Calculated properties

* amorphous InGaZnO4 cooled from the melt at 3 K/ps, Ga atom (bonded to 4 O; 3.42 Å from the defect) at an O vacancy holding two H (charge 0; as two H on metals; the missing O was bonded to 2 In and 1 Ga; nearest metals Ga at 1.9 Å, In at 2.0 Å, In at 2.5 Å, Zn at 3.1 Å and Ga at 3.4 Å): r2SCAN (remark: such values missed their lab check; a learned potential made the glass; the sign means little, as η is near 1) ⁷¹Ga quadrupolar coupling constant C_Q -16.7 MHz, EFG asymmetry parameter η 0.92
* Ga2O3 (amorphous), Ga atom (bonded to 5 O at 1.83 to 2.16 Å), pristine structure from quench run 4: r2SCAN with semicore states (remark: such values missed their lab check; a learned potential made the glass) ⁷¹Ga quadrupolar coupling constant C_Q -21.9 MHz